Compound, Space group, System, Functional, Remark, Result
B2 RuSc, "Pm-3m, No. 221", -, WC, -, density of states within about 0.2 eV of the Fermi level 0.887 states/eV per atom; mean Fermi velocity 5.352 10⁵ m/s
GeSb2Se4, "R-3m, No. 166", -, rev-vdW-DF2, -, volume 25 Å³/atom
palladium(IV) oxide, "P42/mnm, No. 136", at 4 GPa, GGA-PBEsol, -, computed band gap 0.0 eV
HfZr2N3, "P-3m1, No. 164", -, MACE-MPA-0 (machine-learned potential), without LO-TO splitting, highest zone-center phonon 480 cm-1